First-principles data

## a-Y$_2$Si$_2$O$_7$, reaction Y-O + NH3 → Y-NH2 + H-O of one molecule with one Y-O bond, reacting Y–O bond of 2.39 Å, one selected for a low-lying TS, attacked Y 8-fold coordinated by O, leaving O with 1 Si and 2 Y neighbours at 92° and 112° to the bond, product state
r2SCAN+rVV10 results
remark: a learned potential made the glass; other bonds change too
distance between the attacked Y and the leaving O: 3.18 angstrom
distance between the attacked Y and the N of the molecule: 2.33 angstrom
separation of the migrating hydrogen from the molecule-derived nitrogen: 2.00 angstrom
distance d(O–H) between the leaving and transferred atoms: 0.98 angstrom